LAK run on Sr2TiMnO6 (P4/mmm), -1% uniaxial strain along [100] (remark: not the ground state; doubtful: so small a gap may close between the k-points) finished: theoretical band gap = 0.0 eV